Simulation summary

Compound & Symmetry & System & Functional & Result \\
\hline
TiGeO4 & Cmmm & - & DFT (PBEsol) & volume 9.9 A^3/atom \\
tetragonal MnGa2Se4 & I-4, No. 82 & -1.2% biaxial strain in the (001) plane & PBEsol+DMFT & largest lasting magnetic moment of any d shell in the paramagnetic regime 4.803 μB; maximum instantaneous local moment of a d shell 4.824 μB \\